When the etch step (*N)2(*NH)SiF + HF(g) → (*N)2SiF2···*NH2 (HF adding across the Si-N back bond (to *NH)) on amorphous Si3N4 with F and NH surface densities of 4.3 and 4.3 nm⁻², respectively (at the Si that starts bonded to F at 1.59, N at 1.69, N at 1.80 and N at 1.84 Å, 1.16 nm² cell) is calculated with transition-state theory on rev-vdW-DF2//r²SCAN+rVV10 (remark: r2SCAN+rVV10 missed its lab check on barriers; its edge-sharing tetrahedra may be unusually reactive; one patch of a glass that a learned potential made; one site of one small amorphous model; the surface is metastable, as it has a lower form), the log₁₀[r(1 Torr, 25 °C)/s⁻¹] for reaction from the gas phase (r per free site) is -17.4, the log₁₀[r(1 Torr, 250 °C)/s⁻¹] for reaction from the gas phase (r per free site) is -8.9, the log₁₀[r(1 Torr, 600 °C)/s⁻¹] for reaction from the gas phase (r per free site) is -4.4, the base-10 logarithm of the first-order rate constant in s⁻¹ for reaction of the adsorbed reactant at 25 °C is -15.0, the base-10 logarithm of the first-order rate constant in s⁻¹ for reaction of the adsorbed reactant at 250 °C is -3.5 and the base-10 logarithm of the first-order rate constant in s⁻¹ for reaction of the adsorbed reactant at 600 °C is 2.7. We ran transition-state theory on r²SCAN+rVV10 on the reaction Si-H* + AlMeCl2 → Si-AlCl2* + CH4 (ligand exchange on a hydrogen-ended surface) on H:Si(100)-2×1 with both atoms of every dimer singly terminated (1.18 nm² cell) (remark: not checked against measurements) and found that its log10 of the pseudo-first-order rate constant (s⁻¹) for reaction of a free site with the gas at 1 Torr and 100 °C is -7.9, its log10 of the pseudo-first-order rate constant (s⁻¹) for reaction of a free site with the gas at 1 Torr and 200 °C is -6.0, its log10 of the pseudo-first-order rate constant (s⁻¹) for reaction of a free site with the gas at 1 Torr and 300 °C is -4.7, its log10 of the pseudo-first-order rate constant (s⁻¹) for reaction of a free site with the gas at 1 Torr and 400 °C is -3.8, its log10 of the first-order rate constant in s⁻¹ for barrier crossing from the adsorbed state at 100 °C is -4.7 and its log10 of the first-order rate constant in s⁻¹ for barrier crossing from the adsorbed state at 200 °C is -1.1. When the reaction O-BBr2* + H2O → O-BBr(OH)* + HBr (co-reactant's ligand exchange; following O-H* + BBr3 → O-BBr2* + HBr; the grafted B is bonded to one O of the surface) on (101)-oriented alpha-cristobalite SiO2 with a silanol number of 4.9 OH/nm2 (all single silanols) (1.63 nm² cell) is calculated with transition-state theory on RPBE//r²SCAN+rVV10 (remark: r2SCAN+rVV10 missed its lab check on barriers), the log10 of the pseudo-first-order rate constant (s⁻¹) for reaction of a free site with the gas at 1 Torr and 300 °C is 2.0, the log10 of the pseudo-first-order rate constant (s⁻¹) for reaction of a free site with the gas at 1 Torr and 400 °C is 1.8, the log10 of the first-order rate constant in s⁻¹ for barrier crossing from the adsorbed state at 100 °C is 9.2, the log10 of the first-order rate constant in s⁻¹ for barrier crossing from the adsorbed state at 200 °C is 10.0, the log10 of the first-order rate constant in s⁻¹ for barrier crossing from the adsorbed state at 300 °C is 10.4 and the log10 of the first-order rate constant in s⁻¹ for barrier crossing from the adsorbed state at 400 °C is 10.8. When the reaction PH3(g) → PH2* + H* (dissociative adsorption; PH2 goes to the Ga atom and H to the Sb atom) at two bonded surface atoms (bare Ga and bare Sb) on unpassivated clean GaAs(110) surface (1.35 nm² cell) is calculated with transition-state theory on r²SCAN+rVV10 (remark: this method missed its lab check on barriers), the log10 of the gas-surface reaction rate in s⁻¹ per free site at a reactant gas pressure of 1 Torr and 400 °C is -2.2, the log10 of the gas-surface reaction rate in s⁻¹ per free site at a reactant gas pressure of 1 Torr and 550 °C is -1.2, the log10 of the gas-surface reaction rate in s⁻¹ per free site at a reactant gas pressure of 1 Torr and 700 °C is -0.5, the log₁₀ of the first-order rate constant for reaction from the adsorbed state, in s⁻¹, at 400 °C is 2.4, the log₁₀ of the first-order rate constant for reaction from the adsorbed state, in s⁻¹, at 550 °C is 4.3 and the log₁₀ of the first-order rate constant for reaction from the adsorbed state, in s⁻¹, at 700 °C is 5.6. We ran transition-state theory on RPBE//r²SCAN+rVV10 on the reaction GeCl2(g) + H* → GeHCl2* (insertion in a surface bond) at a surface Ge atom on hydrogen-passivated germanium (001) surface with 2×1 periodicity (2.56 nm² cell) (remark: not checked against measurements) and found that its log10 of the gas-surface reaction rate in s⁻¹ per free site at a reactant gas pressure of 1 Torr and 300 °C is -9.8, its log10 of the gas-surface reaction rate in s⁻¹ per free site at a reactant gas pressure of 1 Torr and 400 °C is -8.1 and its log10 of the gas-surface reaction rate in s⁻¹ per free site at a reactant gas pressure of 1 Torr and 500 °C is -6.8. When the reaction O-Co(C5H5)* + H2O → O-Co(OH)* + CpH (co-reactant's ligand exchange; following O-H* + CoCp2 → O-Co(C5H5)* + CpH; the grafted Co is bonded to one O and two OH of the surface) on α-Al2O3(0001), hydroxylated, 15.3 bridging OH groups/nm² (1.37 nm² cell) is calculated with transition-state theory on rev-vdW-DF2//r²SCAN+rVV10 (remark: r2SCAN+rVV10 missed its lab check on barriers; a higher saddle may lie on the way; the products lie above the transition state; the reference surface isn't in its lowest form; the reference surface relaxed to a lower form; the surface rearranged as it relaxed), the log10 of the gas-surface reaction rate in s⁻¹ per free site at a reactant gas pressure of 1 Torr and 100 °C is -5.0, the log10 of the gas-surface reaction rate in s⁻¹ per free site at a reactant gas pressure of 1 Torr and 200 °C is -3.5, the log10 of the gas-surface reaction rate in s⁻¹ per free site at a reactant gas pressure of 1 Torr and 300 °C is -2.5, the log10 of the gas-surface reaction rate in s⁻¹ per free site at a reactant gas pressure of 1 Torr and 400 °C is -1.8, the log₁₀ of the first-order rate constant for reaction from the adsorbed state, in s⁻¹, at 100 °C is -2.4 and the log₁₀ of the first-order rate constant for reaction from the adsorbed state, in s⁻¹, at 200 °C is 0.7. We ran transition-state theory on rev-vdW-DF2//r²SCAN+rVV10 on the reaction GaCl3(g) + H* → GaCl2* + HCl(g) (exchange with a surface group; the two bonds swap partners) at a surface Sn atom next to Ge on hydrogen-passivated germanium (001) surface with 2×1 periodicity (2.56 nm² cell) (remark: not checked against measurements) and found that its log10 of the gas-surface reaction rate in s⁻¹ per free site at a reactant gas pressure of 1 Torr and 300 °C is 0.9, its log10 of the gas-surface reaction rate in s⁻¹ per free site at a reactant gas pressure of 1 Torr and 400 °C is 1.1, its log10 of the gas-surface reaction rate in s⁻¹ per free site at a reactant gas pressure of 1 Torr and 500 °C is 1.2, its log₁₀ of the first-order rate constant for reaction from the adsorbed state, in s⁻¹, at 300 °C is 5.7, its log₁₀ of the first-order rate constant for reaction from the adsorbed state, in s⁻¹, at 400 °C is 6.8 and its log₁₀ of the first-order rate constant for reaction from the adsorbed state, in s⁻¹, at 500 °C is 7.7. When the etch step CH3F(g) → CH3 (on 3 Re) + F (on 3 Re) (CH3F breaking its C-F bond) on bare rhenium (0001) facet (1.05 nm² cell) is calculated with transition-state theory on RPBE//r²SCAN+rVV10 (remark: not checked against measurements), the log10 of the rate of passing over the activation barrier in s⁻¹ per available site, gas reactant at 1 Torr, 25 °C is -19.0, the log10 of the rate of passing over the activation barrier in s⁻¹ per available site, gas reactant at 1 Torr, 250 °C is -9.2 and the log10 of the rate of passing over the activation barrier in s⁻¹ per available site, gas reactant at 1 Torr, 600 °C is -3.7. We ran transition-state theory on ωB97M-V//r²SCAN+rVV10 on the ligand transfer O* + CH3COCl → O-CO(CH3)* + Cl*, which hands Cl to a top Mg atom (originally bonded to 5 O) on unpassivated MgO(100) surface (1.41 nm² cell) (remark: not checked against measurements) and found that its log10 of the rate of passing over the activation barrier in s⁻¹ per available site, gas reactant at 1 Torr, 150 °C is 3.1, its log10 of the rate of passing over the activation barrier in s⁻¹ per available site, gas reactant at 1 Torr, 250 °C is 2.6, its log10 of the rate of passing over the activation barrier in s⁻¹ per available site, gas reactant at 1 Torr, 350 °C is 2.3, its log10 of the first-order rate constant in s⁻¹ for reaction of the adsorbed reactant at 150 °C is 8.7, its log10 of the first-order rate constant in s⁻¹ for reaction of the adsorbed reactant at 250 °C is 9.3 and its log10 of the first-order rate constant in s⁻¹ for reaction of the adsorbed reactant at 350 °C is 9.7. We ran transition-state theory on RPBE//r²SCAN+rVV10 on the reaction OH* + N2H4 → NHNH2* + H2O (surface group's replacement) on hydroxylated anatase TiO2(001), with 4.7 terminal OH per nm² (1.28 nm² cell) (remark: not checked against measurements; a barrierless path may exist) and found that its log10 of the gas-surface reaction rate in s⁻¹ per free site at a reactant gas pressure of 1 Torr and 100 °C is -12.5, its log10 of the gas-surface reaction rate in s⁻¹ per free site at a reactant gas pressure of 1 Torr and 200 °C is -9.9, its log10 of the gas-surface reaction rate in s⁻¹ per free site at a reactant gas pressure of 1 Torr and 300 °C is -8.1 and its log10 of the gas-surface reaction rate in s⁻¹ per free site at a reactant gas pressure of 1 Torr and 400 °C is -6.8. We ran transition-state theory on RPBE//r²SCAN+rVV10 on the ligand transfer F* + HBr → Br* + HF, which hands Br to a top Hf atom (originally bonded to 6 F) on (100) surface of HfF4 (1.52 nm² cell) (remark: r2SCAN+rVV10 missed its lab check on barriers; a lower path may exist) and found that its log10 of the rate of passing over the activation barrier in s⁻¹ per available site, gas reactant at 1 Torr, 150 °C is -4.4, its log10 of the rate of passing over the activation barrier in s⁻¹ per available site, gas reactant at 1 Torr, 250 °C is -3.1 and its log10 of the rate of passing over the activation barrier in s⁻¹ per available site, gas reactant at 1 Torr, 350 °C is -2.3. When the ligand transfer O* + SO2Cl2 → O-SO2Cl* + Cl*, which hands Cl to a top W atom (originally bonded to 5 O) on unmodified (001) face of monoclinic-phase WO3 (1.08 nm² cell) is calculated with transition-state theory on RPBE//r²SCAN+rVV10 (remark: not checked against measurements), the log10 of the rate of passing over the activation barrier in s⁻¹ per available site, gas reactant at 1 Torr, 150 °C is -29.1, the log10 of the rate of passing over the activation barrier in s⁻¹ per available site, gas reactant at 1 Torr, 250 °C is -23.4 and the log10 of the rate of passing over the activation barrier in s⁻¹ per available site, gas reactant at 1 Torr, 350 °C is -19.6. We ran transition-state theory on rev-vdW-DF2//r²SCAN+rVV10 on the reaction OH* + H2O2 → OOH* + H2O (surface group's replacement) on hydroxylated (010) surface of β-Ga2O3 with terminal and bridging OH densities of 5.8 and 5.8 nm⁻², respectively (1.37 nm² cell) (remark: not checked against measurements; the products lie above the transition state) and found that its log10 of the gas-surface reaction rate in s⁻¹ per free site at a reactant gas pressure of 1 Torr and 400 °C is 4.7, its log₁₀ of the first-order rate constant for reaction from the adsorbed state, in s⁻¹, at 100 °C is 8.5, its log₁₀ of the first-order rate constant for reaction from the adsorbed state, in s⁻¹, at 200 °C is 9.3, its log₁₀ of the first-order rate constant for reaction from the adsorbed state, in s⁻¹, at 300 °C is 9.9 and its log₁₀ of the first-order rate constant for reaction from the adsorbed state, in s⁻¹, at 400 °C is 10.3. When the etch step CF3I(g) → CF2 (on 1 Ga) + F (on 1 Ga) + I (on 1 P) (CF3I breaking its C-I bond) on unpassivated GaP(110) surface (1.25 nm² cell) is calculated with transition-state theory on ωB97M-V//r²SCAN+rVV10 (remark: not checked against measurements), the log10 of the rate of passing over the activation barrier in s⁻¹ per available site, gas reactant at 1 Torr, 25 °C is -15.7, the log10 of the rate of passing over the activation barrier in s⁻¹ per available site, gas reactant at 1 Torr, 250 °C is -8.2, the log10 of the rate of passing over the activation barrier in s⁻¹ per available site, gas reactant at 1 Torr, 600 °C is -3.9, the log10 of the first-order rate constant in s⁻¹ for reaction of the adsorbed reactant at 25 °C is -13.2, the log10 of the first-order rate constant in s⁻¹ for reaction of the adsorbed reactant at 250 °C is -2.0 and the log10 of the first-order rate constant in s⁻¹ for reaction of the adsorbed reactant at 600 °C is 4.0. When the etch step (*O)SiF3 + H2O(g) → *OH + SiF3(OH)(g) (H2O breaking the last Si-O back bond; once the site has reacted with 2 HF; the site also has a dative bond to *NH2) on NH2/OH/NH-terminated a-Si2N2O (1.7, 3.4 and 3.4 groups/nm², respectively) (at the Si that starts bonded to F at 1.64, F at 1.64, F at 1.67, N at 1.74 and O at 1.77 Å, whose 1.77 Å bond breaks, 1.18 nm² cell) is calculated with transition-state theory on rev-vdW-DF2//r²SCAN+rVV10 (remark: r2SCAN+rVV10 missed its lab check on barriers; a higher saddle may lie on the way; its edge-sharing tetrahedra may be unusually reactive; one patch of a glass that a learned potential made; one site of one small amorphous model; other bonds change too; the reference surface relaxed to a lower form; the surface is metastable, as it has a lower form), the log₁₀[r(1 Torr, 25 °C)/s⁻¹] for reaction from the gas phase (r per free site) is -16.5, the log₁₀[r(1 Torr, 250 °C)/s⁻¹] for reaction from the gas phase (r per free site) is -8.7, the log₁₀[r(1 Torr, 600 °C)/s⁻¹] for reaction from the gas phase (r per free site) is -4.5, the base-10 logarithm of the first-order rate constant in s⁻¹ for reaction of the adsorbed reactant at 25 °C is -14.2, the base-10 logarithm of the first-order rate constant in s⁻¹ for reaction of the adsorbed reactant at 250 °C is -3.2 and the base-10 logarithm of the first-order rate constant in s⁻¹ for reaction of the adsorbed reactant at 600 °C is 2.6. We ran transition-state theory on RPBE//r²SCAN+rVV10 on the ligand transfer F* + AlH(CH3)2 → H* + AlF(CH3)2, which hands H to a top La atom (originally bonded to 9 F) on (0001) surface of LaF3 (1.33 nm² cell) (remark: r2SCAN+rVV10 missed its lab check on barriers; a higher saddle may lie on the way; a lower path may exist; other bonds change too; the barrier may be largely the molecule's release from another site; the products lie above the transition state; the saddle may be that of another motion) and found that its log10 of the rate of passing over the activation barrier in s⁻¹ per available site, gas reactant at 1 Torr, 350 °C is -3.6, its log10 of the first-order rate constant in s⁻¹ for reaction of the adsorbed reactant at 150 °C is 0.3, its log10 of the first-order rate constant in s⁻¹ for reaction of the adsorbed reactant at 250 °C is 2.4 and its log10 of the first-order rate constant in s⁻¹ for reaction of the adsorbed reactant at 350 °C is 3.9.